DFT results

MgZnO2 in P-6m2
functional: GW (G0W0@PBE)
computed energy gap: 2.95 eV
measured: Mg0.5Zn0.5O (alloy): band gap 4.5 eV (film, metastable solid solution)

Hg2MgSTe2 in Imm2, -1% uniaxial strain along [100]
functional: DFT (LDA)
volume per atom: 29.3 Å³/atom

CsLaS6Ti2 in P-6m2
functional: DFT (LDA)
electronic DOS in a window of about ±0.2 eV centered on the Fermi energy: 0.293 states/eV per atom

Mg2O4SnZn in I4mm, at 2 GPa
functional: DFT-PBEsol
remark: doubtful
harmonic mean of the directional hole effective masses: 1.453 m_0

Sn2C3Si3 in R3m
functional: PET-OMAD-S (machine-learned potential)
remark: without LO-TO splitting
highest optical phonon frequency at Γ: 807 cm⁻¹

GePd6Si2 in P-6
functional: PW91
formation energy: -0.63 eV per atom

TaSbCl in P3m1
functional: PBE+D3(BJ)
electronic DOS in a window of about ±0.2 eV centered on the Fermi energy: 0.427 states/eV per atom
Fermi-surface average of vF: 5.290 10⁵ m/s

InGaAlSb3 in Cm
functional: PBE+D3
computed energy gap: 0.15 eV

GePt2 in Pnma
functional: DFT-PBEsol
electronic DOS in a window of about ±0.4 eV centered on the Fermi energy: 0.242 states/eV per atom

AlCoCu in F-43m
functional: EAM (force field)
wavenumber of the lowest-lying optical phonon at the Brillouin zone centre (negative if imaginary): 204.3 cm⁻¹

MoSSe in P-6m2, -0.8% uniaxial strain along [1-100]
functional: DFT (LDA)
volume per atom: 18.2 Å³/atom

BaPb2S3 in P-3m1
functional: GLLB-SC
me*: 0.30 m_0